{"formula": "orthorhombic Mg3SeS2(130) surface", "sg": "Immm, orthorhombic", "xc": "r²SCAN+rVV10", "surface energy [J/m^2]": 0.6}
{"formula": "rhombohedral NiPt4", "sg": "R-3m, rhombohedral", "xc": "r2SCAN", "ΔEf [eV/atom]": -0.1}